compound, system, theory, remark, stable charge from the valence band maximum to the conduction band minimum of In₀.₅Ga₀.₅As [e]
In on Al's site near the interface of Al2O3 on As-terminated In0.5Ga0.5As(001), "depth 1.3 Å into a-Al₂O₃ above interface 1, the upper In₀.₅Ga₀.₅As(001) face with As termination, bonded to 4 O", TASK, one site in one model; shallow levels aren't counted, 0.00